SnPtTe(210) in P213, cubic, top layer Te, then Pt by r²SCAN → outer atoms move out from slab middle (Te) 0.22 Å